First-principles data

## SnHf3S4Se4, atomically thin sheet
LDA results
remark: doubtful: it includes the strain energy of another functional's geometry
mixing energy relative to isostructural HfSSe and SnSSe sheets: 35.07 meV atom⁻¹